First-principles data

crystal; symmetry; system; method; remark; result
γ-FeSi2; -; (001) plane strained biaxially by +2.4%; r2SCAN; -; "mean density of states in a window of roughly ±0.2 eV centred on E_F 0.828 states/eV per atom; average band velocity magnitude at E_F 4.257 10⁵ m/s; elastic strain energy 5.983 meV atom⁻¹; mean in-plane stress (negative in compression) 3.784 GPa"
Au2In3Sb; R3m; -; mBEEF; doubtful: it includes the strain energy of another functional's geometry; formation energy per atom -0.3 eV/atom
Sc2GeTe; R3m; -; LDA; -; "mean density of states in a window of roughly ±0.2 eV centred on E_F 0.309 states/eV per atom; average band velocity magnitude at E_F 4.198 10⁵ m/s; E − E(P63/mmc) 86.46 meV atom⁻¹"
Ga3Al2P2Sb3; R3m; -; PBEsol; doubtful: the gap is so narrow that the bands may be inverted; direction-averaged hole mass m_h (harmonic mean) 0.127 m₀